{"formula": "amorphous InGaZnO4 (cooled at 270 K/ps)", "case": "Zn atom (bonded to 5 O; to 4 O without the defect; 2.57 Å from the defect) at interstitial H (charge +1; as a hydroxyl; nearest metals Ga at 2.3 Å, Zn at 2.5 Å, Zn at 2.6 Å, Ga at 2.6 Å and Zn at 2.8 Å)", "xc": "DFT-r2SCAN", "remark": "not checked against measurements; a learned potential made the glass; includes a lasting rearrangement of the glass; without the cell's charged background, about 0.2 eV higher per unit of positive charge; with the core hole its sign may differ", "initial-state Zn 1s binding-energy shift (relative to its element's mean in the defect-free film) [eV]": 0.21, "initial-state Zn 1s binding-energy shift (relative to the same atom without the defect) [eV]": 0.37}